{"formula": "amorphous In-Zn oxide (In:Zn = 5:1)", "case": "O atom (bonded to 4 In at 2.06 to 2.42 Å), defect-free, quenched sample 6", "xc": "HSE06 on r2SCAN geometries", "remark": "such values missed their lab check; a learned potential made the glass", "oxygen-17 quadrupolar coupling C_Q [MHz]": 3.58}
{"formula": "amorphous Ga-Zn oxide (Ga:Zn = 1:5)", "case": "O atom (bonded to 1 Ga and 3 Zn; 2.87 Å from the defect) at interstitial H (charge -1; as H on metal; nearest metals Zn at 1.7 Å, Zn at 1.8 Å, Zn at 2.8 Å, Zn at 3.3 Å and Zn at 3.4 Å)", "xc": "r2SCAN", "remark": "such values missed their lab check; a learned potential made the glass; usually not the lowest form at this charge", "oxygen-17 quadrupolar coupling C_Q [MHz]": 4.00, "ηQ": 0.41}
{"formula": "a-InGaZnO (In:Ga:Zn = 1:1:4)", "case": "O atom (bonded to 3 Zn at 1.89 to 1.95 Å), quenched structure 6, no defects", "xc": "HSE06 on r2SCAN geometries", "remark": "such values missed their lab check; a learned potential made the glass", "oxygen-17 quadrupolar coupling C_Q [MHz]": 4.74}
{"formula": "amorphous In-Ga-O with In:Ga = 1:2", "case": "O atom (bonded to 3 In and 1 Ga; 3.60 Å from the defect) at an O vacancy holding one H (charge -1; as H on metal; the missing O was bonded to 3 Ga; nearest metals Ga at 1.9 Å, Ga at 2.2 Å, Ga at 2.5 Å, Ga at 2.5 Å and Ga at 2.9 Å)", "xc": "r2SCAN", "remark": "such values missed their lab check; a learned potential made the glass; metals trap two of the electrons, and in HSE06 such forms are almost never as stable as charge +1; includes a lasting rearrangement of the glass", "oxygen-17 quadrupolar coupling C_Q [MHz]": 2.86, "ηQ": 0.72}
{"formula": "amorphous In-Ga-Zn oxide (In:Ga:Zn = 3:2:1)", "case": "O atom (bonded to 2 In and 1 Ga; 2.90 Å from the defect) at an O vacancy (charge 0; the missing O was bonded to 1 In, 1 Ga and 2 Zn; nearest metals Ga at 1.7 Å, Zn at 2.0 Å, In at 2.4 Å, Zn at 2.5 Å and Ga at 3.2 Å)", "xc": "LAK on r2SCAN geometries", "remark": "such values missed their lab check; a learned potential made the glass", "oxygen-17 quadrupolar coupling C_Q [MHz]": 4.71}
{"formula": "a-InGaZnO (In:Ga:Zn = 1:2:1)", "case": "O atom (bonded to 1 In, 1 Ga and 2 Zn; 2.68 Å from the defect) at interstitial H (charge -1; as H on metal; nearest metals Ga at 1.6 Å, Zn at 2.6 Å, Ga at 2.8 Å, Zn at 2.9 Å and In at 3.0 Å)", "xc": "LAK on r2SCAN geometries", "remark": "such values missed their lab check; a learned potential made the glass; usually not the lowest form at this charge; includes a lasting rearrangement of the glass", "oxygen-17 quadrupolar coupling C_Q [MHz]": -2.82}
{"formula": "amorphous In-Zn oxide (In:Zn = 1:1)", "case": "O atom (bonded to 2 In and 2 Zn at 1.97 to 2.36 Å), defect-free, quenched sample 6", "xc": "r2SCAN", "remark": "such values missed their lab check; a learned potential made the glass", "oxygen-17 quadrupolar coupling C_Q [MHz]": 2.79, "ηQ": 0.19}
{"formula": "a-InGaZnO (In:Ga:Zn = 2:1:1)", "case": "O atom (bonded to 1 In and 2 Ga; 3.18 Å from the defect) at an O vacancy with one H 2.2 Å away (charge -1; as H on metal; the missing O was bonded to 1 In and 2 Ga; the metals nearest to the vacant site are Ga at 1.0 Å, Ga at 1.8 Å, In at 2.7 Å, In at 3.0 Å and Zn at 3.4 Å)", "xc": "r2SCAN", "remark": "such values missed their lab check; a learned potential made the glass; metals trap two of the electrons, and in HSE06 such forms are almost never as stable as charge +1", "oxygen-17 quadrupolar coupling C_Q [MHz]": -3.57, "ηQ": 0.41}
{"formula": "a-InGaZnO (In:Ga:Zn = 2:3:1)", "case": "O atom (bonded to 1 In, 2 Ga and 1 Zn; 3.79 Å from the defect) at interstitial H (charge -1; as H on metal; nearest metals In at 1.7 Å, In at 3.0 Å, Ga at 3.1 Å, Ga at 3.3 Å and Ga at 3.6 Å)", "xc": "r2SCAN", "remark": "such values missed their lab check; a learned potential made the glass; usually not the lowest form at this charge", "oxygen-17 quadrupolar coupling C_Q [MHz]": 2.86, "ηQ": 0.21}
{"formula": "amorphous In-Zn-O with In:Zn = 2:1", "case": "O atom (bonded to 3 In and 1 Zn at 2.04 to 2.24 Å), quenched structure 8, no defects", "xc": "r2SCAN", "remark": "such values missed their lab check; a learned potential made the glass", "oxygen-17 quadrupolar coupling C_Q [MHz]": 1.37, "ηQ": 0.59}
{"formula": "amorphous Ga2O3", "case": "O atom (bonded to 3 Ga; 2.94 Å from the defect) at an O vacancy (charge 0; the missing O was bonded to 3 Ga; nearest metals Ga at 1.6 Å, Ga at 1.7 Å, Ga at 1.8 Å, Ga at 3.2 Å and Ga at 3.4 Å)", "xc": "LAK on r2SCAN geometries", "remark": "such values missed their lab check; a learned potential made the glass", "oxygen-17 quadrupolar coupling C_Q [MHz]": 4.77}
{"formula": "a-InGaZnO (In:Ga:Zn = 5:1:6)", "case": "O atom (bonded to 1 In, 1 Ga and 2 Zn; 2.87 Å from the defect) at interstitial H (charge -1; as H on metal; nearest metals In at 1.9 Å, In at 2.1 Å, Zn at 2.7 Å, Zn at 2.9 Å and In at 3.1 Å)", "xc": "LAK on r2SCAN geometries", "remark": "such values missed their lab check; a learned potential made the glass; usually not the lowest form at this charge", "oxygen-17 quadrupolar coupling C_Q [MHz]": -2.01}
{"formula": "a-InGaZnO (In:Ga:Zn = 2:1:3)", "case": "O atom (bonded to 1 In and 2 Zn; 3.87 Å from the defect) at an O vacancy holding one H (charge +1; as H on metal; the missing O was bonded to 3 In; nearest metals In at 2.1 Å, In at 2.2 Å, In at 2.6 Å, Ga at 2.7 Å and Ga at 3.2 Å)", "xc": "r2SCAN", "remark": "such values missed their lab check; a learned potential made the glass", "oxygen-17 quadrupolar coupling C_Q [MHz]": 3.78, "ηQ": 0.80}
{"formula": "amorphous Ga-Zn-O with Ga:Zn = 2:1", "case": "O atom (bonded to 3 Ga; 2.54 Å from the defect) at an O vacancy holding one H (charge +1; as H on metal; the missing O was bonded to 2 Ga and 1 Zn; nearest metals Ga at 1.9 Å, Zn at 2.0 Å, Ga at 2.5 Å, Ga at 2.5 Å and Zn at 3.5 Å)", "xc": "LAK on r2SCAN geometries", "remark": "such values missed their lab check; a learned potential made the glass; includes a lasting rearrangement of the glass", "oxygen-17 quadrupolar coupling C_Q [MHz]": 5.27}
{"formula": "amorphous InGaZnO4 of low density (5.24 g/cm³)", "case": "O atom (bonded to 1 In, 2 Ga and 1 Zn; to 1 In, 1 Ga and 1 Zn without the defect; 3.36 Å from the defect) at an O vacancy with one H 3.1 Å away (charge -1; as H on metal; the missing O was bonded to 1 In, 2 Ga and 1 Zn; the metals nearest to the vacant site are Zn at 1.6 Å, In at 2.0 Å, Ga at 2.3 Å, In at 3.2 Å and Ga at 3.4 Å)", "xc": "r2SCAN", "remark": "such values missed their lab check; a learned potential made the glass; it may ionize in a larger cell; metals trap two of the electrons, and in HSE06 such forms are almost never as stable as charge +1", "oxygen-17 quadrupolar coupling C_Q [MHz]": -2.41, "ηQ": 0.47}
{"formula": "amorphous In-Zn-O with In:Zn = 1:3", "case": "O atom (bonded to 1 In and 2 Zn; to 1 In and 3 Zn without the defect; 3.00 Å from the defect) at an O vacancy holding two H (charge +2; as one H on metal and a hydroxyl; the missing O was bonded to 1 In and 3 Zn; nearest metals In at 1.9 Å, Zn at 2.2 Å, Zn at 2.2 Å, Zn at 2.3 Å and In at 3.3 Å)", "xc": "LAK on r2SCAN geometries", "remark": "such values missed their lab check; a learned potential made the glass", "oxygen-17 quadrupolar coupling C_Q [MHz]": 4.16}